Simulation summary

gas-phase reaction Rh(thd)(CO)2 → Rh(CO)2 + thd, thd: 2,2,6,6-tetramethyl-3,5-heptanedionato | PBE0-D3(BJ) | length of the Rh-O bond to the dissociating ligand before dissociation 2.017 Å | overall Wiberg-Mayer bond order between the leaving ligand and the rest of the complex 0.64 | net Bader charge on the leaving group in the reactant -0.59 e | non-ZPE-corrected dissociation energy to fragments in their unrelaxed geometries 496 kJ mol⁻¹
gas-phase reaction Rh(acac)3 → Rh(acac)2 + acac, acac: acetylacetonato | PBE0-D3(BJ) | length of the Rh-O bond to the dissociating ligand before dissociation 1.991 Å | overall Wiberg-Mayer bond order between the leaving ligand and the rest of the complex 0.84 | net Bader charge on the leaving group in the reactant -0.51 e | non-ZPE-corrected dissociation energy to fragments in their unrelaxed geometries 447 kJ mol⁻¹